Compound  Space group  System  Theory  Remark  Result
3C-SiC  F4̄3m  As substitutional on Si (As_Si), q = +1, defect density 1×10²⁰ cm⁻³, without phonon-carrier scattering  r2SCAN + T-matrix and Boltzmann transport  this method missed its lab check on dopants that give free carriers; the defect's scattering is probably a little low; may not be converged in the phonon mesh  lattice thermal conductivity at 300 K with a boundary scattering length of 20 nm 31.1 W/(m K); lattice thermal conductivity at 300 K with a boundary scattering length of 100 nm 70.5 W/(m K); lattice thermal conductivity at 300 K with a boundary scattering length of 1000 nm 126 W/(m K)
diamond (C)  -  Mn interstitial defect (Mnᵢ), q = +1, no scattering by free electrons or holes  r2SCAN + T-matrix and Boltzmann transport  this method missed its lab check on dopants that give free carriers; rough, as a distortion around the defect is nearly unstable  phonon thermal conductivity at 300 K and a defect density of 1 × 10¹⁷ cm⁻³ 2300 W/(m K); κ_lat(300 K) at a defect concentration of 1×10¹⁸ cm⁻³ 2030 W/(m K); lattice thermal conductivity (LTC) with 1 × 10^19 defects/cm^3 at T = 300 K 1130 W/(m K); lattice contribution to the thermal conductivity at 300 K with 1 × 10²⁰ defects per cm³ 333 W/(m K)